Compound, Symmetry, Case, Functional, Remark, Result
hexagonal Ca₅Bi₃O₁₂, No. 189, "neutral interstitial bismuth (Biᵢ), 40-atom cell, μi = μi(pure element)", r2SCAN-L, doubtful: it includes the strain energy of another functional's geometry, formation energy E_f -0.08 eV
trigonal NaLiNb₂Se₄, No. 164, -, r2SCAN, -, V/N 19.3 Å^3/atom
tetragonal HfZrNb₄Al₈, No. 123, -, PBEsol, -, V/N 17.2 Å^3/atom
cubic K₂NiPbN₆O₁₂, No. 202, -, r2SCAN, -, max. atomic spin moment ms 1.516 Bohr magnetons
Ca₂SF₂, -, "(11-20)-oriented film, around 10 Å in thickness, indices relative to the ordered structure's axes, outermost Ca exchanged for Sr", r2SCAN, -, ionization potential 4.14 eV
orthorhombic SrNi₂ZnF₈(0 1 0), No. 65, 10.5-Å-thick slab, r2SCAN+rVV10, -, E_surf 0.55 J m-2
tetragonal Fe₂PtPd(1 1 0), No. 123, 9.5-Å-thick slab, HISS, doubtful: it includes the strain energy of another functional's geometry, E_surf 1.58 J m-2
tetragonal Y₂Ru₃CoSi₄, No. 115, "iridium-on-cobalt substitution (Ir_{Co}), 1 out of 4", r2SCAN, -, substitution energy -1.36 eV
Rh4Zn3Sb, I4/mmm, "neutral Zn vacancy (next to 8 Rh, 1 Sb and 5 Zn), 32-atom cell, from the pure elements", PET-MAD-S 1.6 (machine-learned potential), -, formation energy E_f 2.16 eV
Fe3Si4, C2/m, -, PBEsol, -, D(E) averaged from about 0.2 eV below to about 0.2 eV above EF 0.836 states/eV per atom; spin polarization P close to the Fermi level 0.58 %; max. atomic spin moment ms 0.349 Bohr magnetons
Sr5AgZn4, P4/mmm, -, PBEsol, -, lowest q = 0 optical phonon frequency ν_opt (minus sign if imaginary) 37.09 1/cm
trigonal CdZn₃S₂Te₂, No. 156, -, Stillinger-Weber (force field), -, B0 78 GPa